Computed values

- orthorhombic Sc3As2S (Immm, #71), (103)-oriented surface: r2SCAN+rVV10 E_vac − EF 3.49 eV
- AgBi2Te4 (R-3m), (0001) surface: r2SCAN+rVV10 E_vac − EF 5.33 eV
- trigonal ordered TaGe1.5Si0.5 (P3112, #151), (11-20)-oriented surface: DFT (r2SCAN) E_vac − EF 4.33 eV
- cubic NiBe3 (Fm-3m, #225), (110)-oriented surface, non-spin-polarized: DFT (r2SCAN) E_vac − EF 5.17 eV
- CaFe2Al8Si2 (Cmcm), (010) surface, no spin: DFT (r2SCAN) E_vac − EF 4.57 eV
- PtAg2 (C2/m), (001) surface: r2SCAN+rVV10 E_vac − EF 5.00 eV
- orthorhombic SmAu4Si2 (Cmmm, #65), (150)-oriented surface: DFT (r2SCAN) E_vac − EF 4.38 eV
- tetragonal Ta3B2 (P4/mbm, #127), (211)-oriented surface: DFT (r2SCAN) E_vac − EF 4.06 eV
- monoclinic ReIrSi2 (P21, #4), (102)-oriented surface: DFT (r2SCAN) E_vac − EF 4.84 eV
- cubic Ti13Pt19N6 (Pm-3m, #221), (110)-oriented surface: DFT-PBEsol E_vac − EF 4.56 eV
- tetragonal NaNi2Ge2 (I4/mmm, #139), (001)-oriented surface, non-spin-polarized: DFT (r2SCAN) E_vac − EF 2.49 eV
- rhombohedral Rh5Ge3 (R-3m, #166), (11-23)-oriented surface: DFT (r2SCAN) E_vac − EF 4.64 eV
- monoclinic PtRh2S4 (C2/m, #12), (100)-oriented surface: r2SCAN+rVV10 E_vac − EF 5.38 eV
- In5Te6 (C2/m), (010) surface: r2SCAN+rVV10 E_vac − EF 4.50 eV
- tistarite (titanium(III) oxide), (11-20)-oriented surface: DFT (r2SCAN) E_vac − EF 3.78 eV [measured: Ti2O3 (R-3c): work function 3.9 eV (single crystal, (10-12) face, UHV cleaved)]
- tetragonal HfZn2Al (P4/mmm, #123), (212)-oriented surface: DFT (r2SCAN) E_vac − EF 4.04 eV
- rhombohedral CsHf2Te3Se (R-3m, #166), (0001)-oriented surface: r2SCAN+rVV10 E_vac − EF 1.18 eV
- cubic PtInSn (F-43m, #216), (110)-oriented surface: r2SCAN+rVV10 E_vac − EF 4.63 eV
- Cu56Au12Si9 (R-3), (0001) surface: DFT (r2SCAN) E_vac − EF 4.96 eV
- monoclinic CsRh3O6 (C2/m, #12), (100)-oriented surface: DFT (r2SCAN) E_vac − EF 4.62 eV
- tetragonal Ti2NbAl (I4/mmm, #139), (100)-oriented surface: DFT (r2SCAN) E_vac − EF 4.28 eV
- hexagonal iridium monoboride (IrB) (P-6m2, #187), (11-21)-oriented surface: DFT (r2SCAN) E_vac − EF 5.01 eV
- orthorhombic LaIr2B2 (Fddd, #70), (110)-oriented surface: DFT (r2SCAN) E_vac − EF 3.79 eV
- rhombohedral BaSn2Bi (R-3m, #166), (10-17)-oriented surface: r2SCAN+rVV10 E_vac − EF 3.37 eV
- hexagonal Hf3GeB4 (P-6m2, #187), (11-20)-oriented surface: DFT (r2SCAN) E_vac − EF 3.69 eV
- monoclinic InTi3S6 (C2/m, #12), (001)-oriented surface: r2SCAN+rVV10 E_vac − EF 4.39 eV
- tetragonal SrRh (I41/amd, #141), (001)-oriented surface: DFT (r2SCAN) E_vac − EF 2.42 eV
- trigonal Hf2C (P-3m1, #164), (01-11)-oriented surface: DFT (r2SCAN) E_vac − EF 3.91 eV
- orthorhombic Tb3Ni4P4 (Immm, #71), (001)-oriented surface, non-spin-polarized: DFT (r2SCAN) E_vac − EF 2.53 eV
- tetragonal LaMgGe (P4/nmm, #129), (001)-oriented surface: DFT (r2SCAN) E_vac − EF 2.67 eV
- orthorhombic TiTaAl2 (Pmmn, #59), (001)-oriented surface: DFT (r2SCAN) E_vac − EF 4.88 eV
- Pa3O (Immm), (101) surface: DFT (r2SCAN) E_vac − EF 3.33 eV